Task: estimate the GFN1-xTB (tight binding) result for CSi$_9$ (I$\bar{4}$m2).
Answer: softest optical mode frequency at q = 0 (negative if unstable) 102.5 cm-1